First-principles data

DFT (r2SCAN) run on orthorhombic MgGa₃Al₂ (Cmmm) finished: resistivity times mean free path along worst axis = 7.55 ×10⁻¹⁶ Ω m²
r2SCAN+rVV10 run on triclinic Rb₂PbSeS₂ (P1̄) finished: nearest neighbours (Pb–S) = 2.43 Å, nearest neighbours (Pb–Se) = 2.55 Å, nearest neighbours (Rb–S) = 3.34 Å, nearest neighbours (Rb–Se) = 3.36 Å
r2SCAN+rVV10 run on cubic La₆YTe₈ (Fm3̄m) finished: interband ε2 (3 eV) = 4.6, interband ε2 (5 eV) = 10
DFT (r2SCAN) run on trigonal Sr₂PdIn₆ (P3̄m1) finished: mean Bader charge (Sr) = 1.33 e, mean Bader charge (Pd) = -0.87 e, mean Bader charge (In) = -0.30 e
r2SCAN+U+rVV10 run on tetragonal Cs₃CoBr₅ (I4/mcm) finished: site moments (Co) = 2.59 μB
DFT (r2SCAN) run on tetragonal Rh₆IrAl (P4/mmm) finished: colour CIELAB (L*) = 90, colour CIELAB (a*) = 0.00, colour CIELAB (b*) = 5, colour CIELAB (C*) = 5
r2SCAN+rVV10 run on p-dichlorobenzene (C₆H₄Cl₂) (P2₁/c) finished: distance to the next valence band = 0.00 eV
DFT (r2SCAN) run on tetragonal Sc₂Ti₂CBi₂ (I4/mmm) finished: formation energy = -0.72 eV/atom